Calculated properties

* a-InGaZnO4 model prepared by cooling at 270 K/ps, Zn atom (bonded to 3 O; to 4 O without the defect; 2.00 Å from the defect) at an O vacancy (charge 0; the missing O was bonded to 2 In, 1 Ga and 1 Zn; nearest metals Ga at 1.6 Å, In at 1.9 Å, Zn at 2.0 Å, In at 2.3 Å and In at 3.6 Å): HSE06 on r2SCAN geometries (remark: such values missed their lab check; a learned potential made the glass) nuclear quadrupole coupling constant C_Q of ⁶⁷Zn 38.0 MHz